{"compound": "Ti/InAs(110) (single adatom, bare surface)", "method": "r2SCAN+rVV10", "remark": "the adatom is metastable, as it's lower once it enters or rearranges the surface; it lies within the top layers, so is no ordinary adatom; functionals disagree on its spin", "adatom–As bond length (shortest) at the most stable site [Å]": 2.61, "zad − z_top(clean) at the lowest-energy site [Å]": -0.13, "Bader charge in the ground-state adsorption site [e]": 1.15, "absolute value of the Hirshfeld-projected spin moment on the adatom, most stable site [μ_B]": 1.54}
{"compound": "Si3H8 adsorbed on Ni/Si-terminated NiSi(111) precovered with 1.9 acac per nm²", "system": "1.54 nm² cell, acac: acetylacetonate", "method": "rev-vdW-DF2", "remark": "an adsorbed state may be short-lived", "Bader charge on the adsorbate (net) [e]": -0.01, "adsorption-induced work function shift Δφ [eV]": 0.13, "highest harmonic vibrational frequency of the adsorbate [1/cm]": 2164}
{"compound": "monoclinic ZrO2", "space_group": "P21/c", "system": "Sr on Zr's site next to Ta on Zr's site, charge 0, spin 1/2, about C1 symmetry, nucleus: Zr with 7 O at 2.04 to 2.31 Å, 3.91 Å from the atom with the most spin", "method": "r2SCAN on HSE06 geometries", "remark": "this charge is never the stable one; the isotropic part is numerically unsure by about 3 MHz; the isotropic part lacks core polarization; in a test radical the isotropic part was over 25% off the all-electron value", "isotropic component of the ⁹¹Zr hyperfine tensor [MHz]": -5.99}
{"compound": "hydroxylated α-Al₂O₃(0001) slab bearing 15.3 bridging OH per square nanometer of surface", "system": "band of the bend of OH bonded to two Al (the 3rd highest in wavenumber of 3 such; 2 modes per cell) at the reacting site after the step O-H* + SiPh(OMe)3 → O-SiPh(OMe)2* + MeOH, 1.4 nm² supercell", "method": "rev-vdW-DF2", "remark": "such values missed their lab check in r2SCAN+rVV10; the product may have lower forms", "intensity-weighted band centre (harmonic) [1/cm]": 843}
{"compound": "V_Ga close to the coherent Al₀.₂₅Ga₀.₇₅N/GaN(0001) heterointerface, Al₀.₂₅Ga₀.₇₅N strained to GaN", "system": "depth 3.6 Å in GaN, interface 1 = Ga-polar (0001) GaN meeting Al₀.₂₅Ga₀.₇₅N, 4 N nearest neighbours", "method": "DFT-HSE06", "remark": "one site in one model; this method missed its lab check", "effective correlation energy U_eff at charge state -1 [eV]": 0.42, "effective correlation energy U_eff at charge state -2 [eV]": 0.40}
{"compound": "antiferrodistortive strontium titanium oxide", "system": "cobalt replacing titanium (Co_{Ti}), charge -2, spin 3/2, about Ci symmetry, nucleus: Ti with 6 O at 1.82 to 2.05 Å, 3.85 Å from the atom with the most spin, mean of 2 alike", "method": "DFT-HSE06", "remark": "hardly checked against measurements for such a metal; some of the distortion may be the host's own", "isotropic HFCC of titanium-47 [MHz]": -1.07, "axial component of the ⁴⁷Ti hyperfine tensor, (A∥ − a_iso)/2 [MHz]": -0.21}
{"compound": "amorphous Ga-Zn mixed oxide with a molar Ga-to-Zn ratio of 1:5", "system": "O atom (bonded to 1 Ga and 2 Zn at 1.85 to 1.98 Å), quenched sample no. 5, free of defects", "method": "HSE06 on r2SCAN geometries", "remark": "such values missed their lab check; a learned potential made the glass", "¹⁷O NMR quadrupolar coupling parameter C_Q [MHz]": 5.22}
{"compound": "β-trisilicon tetranitride", "system": "hydrogen–oxygen complex (Hᵢ–O_{N}), 3-fold Si-coordinated N site, mean distance 1.74 Å, total magnetic moment 1 μB for q = -1 and 0 μB for q = -2, metastable configuration for q = -1", "method": "DFT-r2SCAN", "remark": "one charge is never the lowest (negative U); it has rearranged away from the named sites; the pair isn't bound at some charges", "mass-weighted atomic displacement between the relaxed -1 and -2 charge states [amu^½ Å]": 4.98, "peak atomic displacement for the -1/-2 charge-state pair [Å]": 0.89}
{"compound": "(101) surface of α-cristobalite SiO₂ with 4.9 Q³ silanols per nm²", "system": "reaction B-O-H* + TiCl4 → B-O-TiCl3* + HCl (next cycle's ligand exchange; following O-H* + BCl3 → O-BCl2* + HCl and then O-BCl2* + H2O → O-BCl(OH)* + HCl and then O-BCl(OH)* + H2O → O-B(OH)2* + HCl; the grafted B is bonded to one O of the surface), 1.63 nm² surface cell", "method": "transition-state theory on rev-vdW-DF2//r2SCAN+rVV10", "remark": "r2SCAN+rVV10 missed its lab check on barriers", "lg(r/s⁻¹) per vacant site for reaction from the gas phase at 100 °C and 1 Torr": -1.7, "lg(r/s⁻¹) per vacant site for reaction from the gas phase at 200 °C and 1 Torr": -1.2, "lg(r/s⁻¹) per vacant site for reaction from the gas phase at 300 °C and 1 Torr": -0.9, "lg(r/s⁻¹) per vacant site for reaction from the gas phase at 400 °C and 1 Torr": -0.6, "log10 k for the surface reaction of the adsorbed reactant (k in s⁻¹, 100 °C)": 4.8, "log10 k for the surface reaction of the adsorbed reactant (k in s⁻¹, 200 °C)": 6.6}
{"compound": "uncoated NiAl(110) substrate", "system": "ordered monolayer of the amine C10H6F17N (R-NH2 → RNH2*, R = 1H,1H,2H,2H-perfluorodecyl), coverage 2.89 molecules nm⁻², 1 per surface cell", "method": "BEEF-vdW on rev-vdW-DF2 geometries", "remark": "this kind of calculation missed its lab check; such changes were mostly too negative", "coating-induced work function change [eV]": -0.83}
{"compound": "amorphous In-Ga mixed oxide with a molar In-to-Ga ratio of 2:1", "system": "In atom (bonded to 6 O; 2.43 Å from the defect) at interstitial H (charge +1; as a hydroxyl; nearest metals In at 2.4 Å, In at 2.4 Å, In at 2.7 Å, Ga at 2.7 Å and Ga at 2.9 Å)", "method": "DFT-r2SCAN", "remark": "such values missed their lab check, which had only other elements; a learned potential made the glass", "¹¹⁵In nuclear quadrupole coupling constant (C_Q) [MHz]": 240, "EFG tensor asymmetry": 0.81}
{"compound": "Pca2₁ Hf₀.₅Zr₀.₅O₂ with Mg on 6.25% and Nb on 12.5% of the cation sites", "system": "0 GPa, one Hf₁₃Zr₁₃Nb₄Mg₂O₆₄ quasirandom supercell, spatially uniform +P to −P switching, cross-plane oxygen motion through Pbcm", "method": "r2SCAN+rVV10", "cell volume per cation at the saddle point [Å³]": 32.34, "theoretical VBM–CBM gap (at the transition state) [eV]": 3.03}
{"compound": "amorphous Ga-Zn mixed oxide with a molar Ga-to-Zn ratio of 2:1", "system": "O atom (bonded to 2 Ga and 1 Zn at 1.81 to 2.07 Å), quenched sample no. 4, free of defects", "method": "DFT-r2SCAN", "remark": "such values missed their lab check; a learned potential made the glass", "¹⁷O NMR quadrupolar coupling parameter C_Q [MHz]": 5.33, "EFG tensor asymmetry": 0.85}
{"compound": "A-type lanthanum(III) oxide", "system": "yttrium–aluminum complex (Y_{La}–Al_{La}), charge -1, spin 1/2, about Cs symmetry, nucleus: La with 7 O at 2.37 to 2.82 Å, 5.21 Å from the atom with the most spin", "method": "PBEsol on HSE06 geometries", "Voronoi atomic spin population ρ [electrons]": 0.065}
{"compound": "GaAlAs2 (P-4m2) with Si on 6.25% of the Al sites (6.8×10²⁰ cm⁻³)", "system": "ordered alloy, periodic array of neutral dopants, at the undoped r2SCAN lattice, no spin-orbit coupling", "method": "LAK on r2SCAN geometries", "remark": "not checked against measurements", "VBM shift upon doping, with host-core alignment [eV]": -0.041, "VBM spectral weight [%]": 99, "silicon character of the valence band edge [%]": 0.4, "energy shift of the bottom of the conduction band on doping, with the cores of the host atoms lined up [eV]": -0.065, "conduction-band-edge spectral weight after doping [%]": 95, "fraction of the conduction band edge state on silicon [%]": 1.5}
{"compound": "InGaZnO₄ (amorphous, surface OH: 6.9 nm⁻²)", "system": "band of the Ga-O stretch of OH bonded to Ga (the higher in wavenumber of 2 such; one mode per cell) at the reacting site before the step O-H* + SiMe3(NMe2) → O-SiMe3* + HNMe2, 1.2 nm² supercell", "method": "DFT-PBEsol", "remark": "one small patch, and a learned potential made the glass", "mean length of the bonds involved in the stretch [Å]": 1.786}
{"compound": "amorphous In-Ga mixed oxide with a molar In-to-Ga ratio of 1:5", "system": "O atom (neighbours Ga at 1.80 Å (which has 4 O), Ga at 1.82 Å (3 O); 2.64 Å from the defect) at an O vacancy (charge 0; the missing O was bonded to 1 In and 2 Ga; nearest metals Ga at 1.3 Å, Ga at 1.8 Å, In at 2.4 Å, Ga at 3.3 Å and Ga at 3.6 Å)", "method": "HSE06 ΔSCF on r2SCAN geometries", "remark": "not checked against measurements; a learned potential made the glass", "ΔEB(O 1s) with respect to the pristine-film O average [eV]": -1.27}
{"compound": "an extra Co atom in phosphosilicate glass with one P to eight Si", "system": "charge 0, mean over cells", "method": "r2SCAN+rVV10 on r2SCAN geometries", "remark": "not checked against measurements; the glass is a bond-switching model; a lower path may be missing", "overall barrier to travel 10 Å from the most stable position [eV]": 2.32}
{"compound": "Mo(CH2CHCH2)Cp(CO)2 adsorbed on Mo(321) precovered with 1.8 (Cp) per nm²", "system": "1.67 nm² surface supercell", "method": "RPBE//rev-vdW-DF2", "remark": "the same calculation in rev-vdW-DF2 missed its lab check on clean surfaces; an adsorbate's ring lies on the surface, and has nearly left its metal; it may split as it lands", "ΔE_ads (negative for stable adsorption) [eV]": -1.18}
{"compound": "hydroxylated anatase TiO₂(001) surface (4.7 terminal OH/nm²)", "system": "Cl atom (bonded to Mo; accepting an H bond from O; one of 4 alike) of intact adsorbed MoOCl4, surface concentration Γ = 0.78 nm⁻²", "method": "r2SCAN on r2SCAN+rVV10 geometries", "remark": "the real surface's full reconstruction is left out", "ground-state Bader charge of Cl [e]": -0.46, "final-state Bader charge of Cl, including the core-hole charge [e]": 0.09, "ΔN_Bader of the adsorbate (core-hole state minus ground state, overestimates charge transfer)": 0.10, "difference between the highest and lowest initial-state Cl 2p3/2 shifts of like atoms [eV]": 0.13}
{"compound": "magnesia", "system": "magnesium vacancy defect (Vac_{Mg}), spin magnetic moments of 1 and 0 μB in charge states -1 and -2, respectively", "method": "DFT-r2SCAN", "remark": "less sure for a partly filled level; such energies were too low in their lab check", "vertical PL energy, conduction band electron captured by the defect at q = -1 [eV]": 4.47, "E_abs for hole photoemission to the valence band from q = -1 (vertical) [eV]": 1.23}
{"compound": "vapor-phase conversion of TaBr₅ and SiH(CH₃)₃ into TaHBr₄ and SiBr(CH₃)₃ by exchange of ligands", "method": "PW6B95-D3(BJ)//ωB97X-D3(BJ)", "remark": "not checked against measurements", "enthalpy barrier at 298 K with respect to the free reactants on the singlet potential energy surface [kJ mol⁻¹]": 36.3}
{"compound": "vanadium mononitride", "space_group": "P6̄m2", "system": "platinum diffusion via vacancies, replacing vanadium, with a vanadium-site vacancy as its partner", "method": "RPBE on r2SCAN geometries", "remark": "the same calculation in r2SCAN missed its lab check; a structure wasn't relaxed in its final electronic state", "Ea for diffusion at constant cv [eV]": 1.93}
{"compound": "MgZn₇Se₈", "space_group": "F4̄3m", "system": "potassium replacing magnesium (K_{Mg}), ordered alloy, chemical potentials referenced to the elemental phases", "method": "r2SCAN with HSE06 band edges", "remark": "not converged with the cell's size; not checked against measurements", "E_form (EF at midgap) [eV]": 2.77, "most stable charge state with the Fermi level at midgap [e]": -1}
{"compound": "H₂O on Al/Rh-terminated RhAl(110) with 3.0 preadsorbed AlCl per nm²", "system": "1.01 nm² surface supercell", "method": "rev-vdW-DF2", "remark": "the search may have missed a lower arrangement of the layer", "shortest O–Al bond length between adsorbate and surface [Å]": 1.98, "longest O–H bond in the adsorbed species [Å]": 0.99}
{"compound": "cubic scandium(III) oxide", "system": "tungsten replacing scandium (W_{Sc}), Wyckoff 8a site, 6-fold coordinated by O, mean neighbour distance 2.12 Å", "method": "DD-RSH-CAM", "remark": "a charge may not be stable; a further charge may be stable", "lowest value of q among the stable charge states [e]": -3}
{"compound": "bare Ge(100), with buckled dimers (p(2×2))", "system": "C atom (bonded to H, 2 C and Co; one of 5 alike) of intact adsorbed CoCp(CO)2, coverage 0.78 per nm²", "method": "r2SCAN on r2SCAN+rVV10 geometries", "ground-state Bader charge of C [e]": -0.12, "difference between the highest and lowest initial-state C 1s shifts of like atoms [eV]": 0.20}
{"compound": "Be substituting for Ru in amorphous Ru₇₂B₂₈", "system": "site-averaged", "method": "RPBE on r2SCAN geometries", "remark": "the same calculation in r2SCAN missed its lab check; a learned potential made the glass; sites were chosen for an easy hop of the host's atom", "activation energy offset from ruthenium self-diffusion by vacancy hopping (migration energy difference minus vacancy binding energy) [eV]": -0.03}
{"compound": "otherwise uncovered (101̄0) surface of AlN", "system": "reaction H2O(g) + H* → OH* + H2(g) (exchange with a surface group; the molecule's H atom bonds to the surface group's H atom, and the rest of the molecule stays on the surface) at a surface Al atom, surface cell area 1.23 nm²", "method": "transition-state theory on ωB97M-V//r2SCAN+rVV10", "remark": "not checked against measurements", "log10 k (s⁻¹) for barrier crossing from the adsorbed state, 1100 °C": 11.6, "log10 k (s⁻¹) for barrier crossing from the adsorbed state, 1350 °C": 11.9, "log10 k (s⁻¹) for barrier crossing from the adsorbed state, 1600 °C": 12.1}
{"compound": "amorphous In-Ga-Zn oxide (In:Ga:Zn = 4:1:1)", "system": "Zn atom (neighbours O at 1.95, 1.96, 1.97 and 2.00 Å; nearest metal In at 3.02 Å; 2.5 Å from the defect) at interstitial H (charge +1; as a hydroxyl; nearest metals Zn at 2.5 Å, In at 2.6 Å, In at 2.6 Å, In at 3.3 Å and Zn at 3.4 Å)", "method": "HSE06 ΔSCF on r2SCAN geometries", "remark": "not checked against measurements; a learned potential made the glass; without the cell's charged background, about 0.2 eV higher per unit of positive charge", "ΔEB(Zn 2p) with respect to the pristine-film Zn average [eV]": -0.26}
{"compound": "dinickel silicide", "space_group": "Pnma", "system": "phosphorus at an interstitial site (Pᵢ), most stable site, P takes a site of Si and pushes that atom out, P next to 9 Ni, host Ni/Si displaced off the lattice sites, P taken from P2 gas", "method": "RPBE on rescaled r2SCAN geometries", "remark": "not checked against measurements; the lowest interstitial has a host atom off its site, which may take a high barrier to reach; in the undisturbed crystal it would dissolve less, bind to vacancies more strongly and perhaps move faster", "E_sol (no ZPE) [eV]": 2.43, "solution energy including r2SCAN zero-point energy [eV]": 2.48}
{"compound": "reaction Rh(EtCp)(cod)* → Rh(cyclo[CH2CH2CHCHCH2CHCHCH])(EtCp)* + H* on Rh(111) precovered with 7.6 O per nm²", "system": "1.57 nm² cell, cod: 1,5-cyclooctadiene", "method": "RPBE//rev-vdW-DF2", "remark": "the layer has a lower arrangement that the search missed; the layer rearranges into a higher form than its reference, and a lower one may exist; the search may have missed a lower arrangement of the layer; any barrier to entering the layer is left out", "transition-state energy relative to the gas-phase reactant [eV]": 1.76}